{"compound": "AlEt3 adsorbed on amorphous InGaZnO4 with 6.9 OH per nm²", "system": "non-dissociative adsorption, θ = 0.86 nm⁻²", "method": "r2SCAN+rVV10", "remark": "one small patch, and a learned potential made the glass; the surface is metastable, as it has a lower form; at best metastable, as a reacted form is lower in r2SCAN+rVV10", "shortest bond from adsorbate Al to surface O [Å]": 1.90, "largest change in Al-C bond length on adsorption [Å]": 0.043}
{"compound": "Al(OMe)3 adsorbed on α-cristobalite SiO2(101) with 4.9 single silanols per nm²", "system": "non-dissociative adsorption, θ = 0.61 nm⁻²", "method": "r2SCAN+rVV10", "shortest bond from adsorbate Al to surface O [Å]": 1.93, "shortest hydrogen bond (O-H···O, from the surface's H to the acceptor) [Å]": 1.55, "largest change in Al-O bond length on adsorption [Å]": 0.050, "largest change in C-O bond length on adsorption [Å]": 0.013}
{"compound": "AlMe2Cl adsorbed on Si0.5Ge0.5(100), with OH on each dimer's Si and H on its Ge, on alternate sides of the row", "system": "non-dissociative adsorption, θ = 0.82 nm⁻²", "method": "r2SCAN+rVV10", "remark": "one random arrangement of the alloy", "shortest bond from adsorbate Al to surface O [Å]": 1.92, "shortest hydrogen bond (O-H···Cl, from the surface's H to the acceptor) [Å]": 2.47, "largest change in Al-Cl bond length on adsorption [Å]": 0.075, "largest change in Al-C bond length on adsorption [Å]": 0.031}
{"compound": "Al(NEt2)3 adsorbed on hydroxylated α-Al2O3(0001), with 15.3 bridging OH per nm²", "system": "non-dissociative adsorption, θ = 0.73 nm⁻²", "method": "r2SCAN+rVV10", "remark": "a bond of the surface opens", "shortest bond from adsorbate Al to surface O [Å]": 1.91, "shortest hydrogen bond (O-H···N, from the surface's H to the acceptor) [Å]": 1.81, "largest change in Al-N bond length on adsorption [Å]": 0.116, "largest change in C-N bond length on adsorption [Å]": 0.024, "largest change in C-C bond length on adsorption [Å]": 0.010}
{"compound": "AlMe2Cl adsorbed on hydroxylated rutile SnO2(110), with 4.7 terminal OH and 4.7 bridging OH per nm²", "system": "coverage 0.78 per nm², intact", "method": "r2SCAN+rVV10", "remark": "at best metastable, as a reacted form is lower in r2SCAN+rVV10; a bond of the surface opens", "shortest bond from adsorbate Al to surface O [Å]": 1.85, "shortest hydrogen bond (O-H···Cl, from the surface's H to the acceptor) [Å]": 1.93, "largest change in Al-Cl bond length on adsorption [Å]": 0.155, "largest change in Al-C bond length on adsorption [Å]": 0.022}
{"compound": "AlMe3 adsorbed on amorphous Ta2O5 with 4.7 OH per nm²", "system": "coverage 0.79 per nm², intact", "method": "r2SCAN+rVV10", "remark": "one small patch, and a learned potential made the glass; the surface is metastable, as it has a lower form", "shortest bond from adsorbate Al to surface O [Å]": 1.89, "largest change in Al-C bond length on adsorption [Å]": 0.042}
{"compound": "AlMe3 adsorbed on TiN(111), with a full layer of O in the places of the next N, and H on one O in three", "system": "non-dissociative adsorption, θ = 1.08 nm⁻²", "method": "vdW-DF2", "remark": "an idealized termination", "shortest bond from adsorbate Al to surface O [Å]": 2.01}
{"compound": "AlCl3 over W(110) half covered by a (2×1) O adlayer in threefold hollows", "system": "non-dissociative adsorption, θ = 0.88 nm⁻²", "method": "vdW-DF2", "remark": "at best metastable, as a reacted form is lower in r2SCAN+rVV10", "shortest bond from adsorbate Al to surface O [Å]": 1.87}
{"compound": "AlMe2(OiPr) adsorbed on β-Si3N4(0001) with 6.0 OH and 6.0 NH per nm²", "system": "non-dissociative adsorption, θ = 0.67 nm⁻²", "method": "r2SCAN+rVV10", "remark": "the surface is metastable, as it has a lower form", "shortest bond from adsorbate Al to surface O [Å]": 1.91, "shortest hydrogen bond (O-H···O, from the surface's H to the acceptor) [Å]": 1.68, "largest change in Al-O bond length on adsorption [Å]": 0.125, "largest change in C-O bond length on adsorption [Å]": 0.039, "largest change in Al-C bond length on adsorption [Å]": 0.018}